Calculated properties

compound  symmetry  theory  result
monoclinic PtTi₂Se₆  C2/m  r2SCAN+rVV10  platinum 5d density of states at the Fermi energy per eV per platinum atom 0.005; titanium 3d density of states at the Fermi energy per eV per titanium atom 0.12; selenium 4p density of states at the Fermi energy per eV per selenium atom 0.029
triclinic TaNi₇Pt₄  P1̄  r2SCAN  tantalum 5d density of states at the Fermi energy per eV per tantalum atom 0.42; nickel 3d density of states at the Fermi energy per eV per nickel atom 0.98; platinum 5d density of states at the Fermi energy per eV per platinum atom 0.46
MgAg6Al  P-6m2  r2SCAN  silver 4d density of states at the Fermi energy per eV per silver atom 0.043; aluminum 3p density of states at the Fermi energy per eV per aluminum atom 0.49
hexagonal Zr₂AsN  P6₃/mmc  r2SCAN  zirconium 4d density of states at the Fermi energy per eV per zirconium atom 0.29; arsenic 4s density of states at the Fermi energy per eV per arsenic atom 0.004; arsenic 4p density of states at the Fermi energy per eV per arsenic atom 0.040; nitrogen 2p density of states at the Fermi energy per eV per nitrogen atom 0.028
rhombohedral La₃AgZn₈  R3m  r2SCAN  lanthanum 5d density of states at the Fermi energy per eV per lanthanum atom 0.95; lanthanum 4f density of states at the Fermi energy per eV per lanthanum atom 0.11; silver 4d density of states at the Fermi energy per eV per silver atom 0.049; zinc 3d density of states at the Fermi energy per eV per zinc atom 0.010
Zr3Pd4Bi4  Pm  r2SCAN  zirconium 4d density of states at the Fermi energy per eV per zirconium atom 0.58; palladium 4d density of states at the Fermi energy per eV per palladium atom 0.17; bismuth 6s density of states at the Fermi energy per eV per bismuth atom 0.014; bismuth 6p density of states at the Fermi energy per eV per bismuth atom 0.17
hexagonal CaZn₅  P6/mmm  r2SCAN  calcium 3d density of states at the Fermi energy per eV per calcium atom 0.58; zinc 3d density of states at the Fermi energy per eV per zinc atom 0.007
monoclinic Ca₃ScHf₂As₆  C2/m  r2SCAN  calcium 3d density of states at the Fermi energy per eV per calcium atom 0.094; scandium 3d density of states at the Fermi energy per eV per scandium atom 0.11; hafnium 5d density of states at the Fermi energy per eV per hafnium atom 0.11; arsenic 4s density of states at the Fermi energy per eV per arsenic atom 0.003; arsenic 4p density of states at the Fermi energy per eV per arsenic atom 0.30
tetragonal Ti₂CoNi₉  P4/mmm  r2SCAN  titanium 3d density of states at the Fermi energy per eV per titanium atom 0.27; cobalt 3d density of states at the Fermi energy per eV per cobalt atom 1.09; nickel 3d density of states at the Fermi energy per eV per nickel atom 0.77
tetragonal Zr₃Ir₂Zn  P4/mmm  r2SCAN  zirconium 4d density of states at the Fermi energy per eV per zirconium atom 0.69; iridium 5d density of states at the Fermi energy per eV per iridium atom 0.52; zinc 3d density of states at the Fermi energy per eV per zinc atom 0.012
monoclinic CuZn₂F₈  C2/m  r2SCAN  copper 3d density of states at the Fermi energy per eV per copper atom 0.22; zinc 3d density of states at the Fermi energy per eV per zinc atom 0.26; fluorine 2p density of states at the Fermi energy per eV per fluorine atom 0.19
orthorhombic ScIr₆Ga₅  Immm  r2SCAN  scandium 3d density of states at the Fermi energy per eV per scandium atom 0.18; iridium 5d density of states at the Fermi energy per eV per iridium atom 0.41; gallium 4s density of states at the Fermi energy per eV per gallium atom 0.016; gallium 4p density of states at the Fermi energy per eV per gallium atom 0.090
Hf2AlB6  P6/mmm  r2SCAN  hafnium 5d density of states at the Fermi energy per eV per hafnium atom 0.35; aluminum 3p density of states at the Fermi energy per eV per aluminum atom 0.014; boron 2p density of states at the Fermi energy per eV per boron atom 0.083
trigonal CaAgAu₂Zn₂  P3̄m1  r2SCAN  calcium 3d density of states at the Fermi energy per eV per calcium atom 0.34; silver 4d density of states at the Fermi energy per eV per silver atom 0.037; gold 5d density of states at the Fermi energy per eV per gold atom 0.049; zinc 3d density of states at the Fermi energy per eV per zinc atom 0.005
Ca2ZrIr4Ga3  P-4m2  r2SCAN  calcium 3d density of states at the Fermi energy per eV per calcium atom 0.22; zirconium 4d density of states at the Fermi energy per eV per zirconium atom 0.97; iridium 5d density of states at the Fermi energy per eV per iridium atom 0.48; gallium 4s density of states at the Fermi energy per eV per gallium atom 0.053; gallium 4p density of states at the Fermi energy per eV per gallium atom 0.37
tetragonal Y₄Ru₃Ga  P4/mmm  r2SCAN  yttrium 4d density of states at the Fermi energy per eV per yttrium atom 0.42; ruthenium 4d density of states at the Fermi energy per eV per ruthenium atom 0.51; gallium 4s density of states at the Fermi energy per eV per gallium atom 0.058; gallium 4p density of states at the Fermi energy per eV per gallium atom 0.47
orthorhombic PrCo₃P₂  Pmmn  r2SCAN  praseodymium 5d density of states at the Fermi energy per eV per praseodymium atom 0.46; cobalt 3d density of states at the Fermi energy per eV per cobalt atom 0.62; phosphorus 3p density of states at the Fermi energy per eV per phosphorus atom 0.21
orthorhombic MnCoB  Pnma  r2SCAN  manganese 3d density of states at the Fermi energy per eV per manganese atom 0.43; cobalt 3d density of states at the Fermi energy per eV per cobalt atom 0.71; boron 2p density of states at the Fermi energy per eV per boron atom 0.19
tetragonal La₂Pd₂In  P4/mbm  r2SCAN  lanthanum 5d density of states at the Fermi energy per eV per lanthanum atom 0.72; lanthanum 4f density of states at the Fermi energy per eV per lanthanum atom 0.10; palladium 4d density of states at the Fermi energy per eV per palladium atom 0.12; indium 5s density of states at the Fermi energy per eV per indium atom 0.045; indium 5p density of states at the Fermi energy per eV per indium atom 0.71
orthorhombic Zr₄PdN₂  Cmcm  r2SCAN  zirconium 4d density of states at the Fermi energy per eV per zirconium atom 0.74; palladium 4d density of states at the Fermi energy per eV per palladium atom 0.37; nitrogen 2p density of states at the Fermi energy per eV per nitrogen atom 0.10
monoclinic Zr₂ZnGa  P2₁/m  r2SCAN  zirconium 4d density of states at the Fermi energy per eV per zirconium atom 1.28; zinc 3d density of states at the Fermi energy per eV per zinc atom 0.029; gallium 4s density of states at the Fermi energy per eV per gallium atom 0.018; gallium 4p density of states at the Fermi energy per eV per gallium atom 0.21
rhombohedral MgIn₆Ga₈  R3̄  r2SCAN  indium 5s density of states at the Fermi energy per eV per indium atom 0.15; indium 5p density of states at the Fermi energy per eV per indium atom 0.33; gallium 4s density of states at the Fermi energy per eV per gallium atom 0.11; gallium 4p density of states at the Fermi energy per eV per gallium atom 0.32
tetragonal Sr₂Ag₄Zn₃Al  P4̄m2  r2SCAN  strontium 4d density of states at the Fermi energy per eV per strontium atom 0.62; silver 4d density of states at the Fermi energy per eV per silver atom 0.042; zinc 3d density of states at the Fermi energy per eV per zinc atom 0.005; aluminum 3p density of states at the Fermi energy per eV per aluminum atom 0.82
rhombohedral In₃Ga₈Sn  R3m  r2SCAN  indium 5s density of states at the Fermi energy per eV per indium atom 0.17; indium 5p density of states at the Fermi energy per eV per indium atom 0.26; gallium 4s density of states at the Fermi energy per eV per gallium atom 0.12; gallium 4p density of states at the Fermi energy per eV per gallium atom 0.32; tin 5s density of states at the Fermi energy per eV per tin atom 0.097; tin 5p density of states at the Fermi energy per eV per tin atom 0.44